[N12] RbKSe5 [Cm]: cell volume per atom = 30.4 Å³ per atom
[DFT (PBEsol)] BaSe2Te [#113]: cell volume per atom = 28.0 Å³ per atom
[DFT (r2SCAN)] CrRh4NiZn2 [P4/mmm]: cell volume per atom = 12.9 Å³ per atom
[DFT (PBEsol)] Fe9PdPt2 [#123], -1.5% uniaxial strain along [001]: magnetic moment = 2.07 μ_B/atom
[PET-OMat-S (machine-learned potential)] Ge4MnS5 [#79] (remark: not the ground state): B_0 = 33 GPa
[DFT (PBEsol)] BaMg2Ni3 [#123]: cell volume per atom = 17.0 Å³ per atom
[DFT (PBEsol)] As4Be2PbSn [#82], at 2 GPa: cell volume per atom = 21.8 Å³ per atom
[DFT (PBEsol)] HfCo4Zn2Ge [P4/mmm]: heat of formation = -0.29 eV per atom